Simulation summary

compound, case, method, remark, most stable charge state over the full EF range of the a-In2O3 bandgap [e]
an O vacancy near the interface of amorphous HfO2 on amorphous In2O3, "2.6 Å into the amorphous In2O3 from interface 2, at a site bonded to 4 In", DFT-HSE06, one site in one model; shallow levels aren't counted; a lower structure may be missing, 2